Simulation summary

Compound & Symmetry & System & Functional & Remark & Formation enthalpy [eV] \\
\hline
macedonite (lead titanium oxide) & - & neutral O monovacancy (next to 2 Ti), referenced to the elemental phases, 40 atoms per supercell, biaxial ε∥ = +2% in (001) & DFT (PBE) & doubtful: it includes the strain energy of another functional's geometry & 4.61 \\
AgCu3Ni2Sn2 & #6 & neutral Sn monovacancy (site 2 of 2), relative to the pure elements, supercell of 32 atoms & DFT (PBEsol) & doubtful & 1.12 \\